Computed values

Q: What does r2SCAN+rVV10//rev-vdW-DF2 give for SiH4* + F* → SiH3* + HF* on Mo(110) (10.7 F/nm² precoverage) (1.12 nm² cell) (remark: the same calculation in rev-vdW-DF2 missed its lab check on clean surfaces' barriers; an adsorbed state may be short-lived; the layer rearranges into a higher form than its reference, and a lower one may exist; the layer has a lower arrangement that the search missed; the barrier may be too high, as the path starts above the reactants' lowest state; only an estimate, as no saddle converged)?
A: The reverse activation barrier from the separately adsorbed products is 1.64 eV.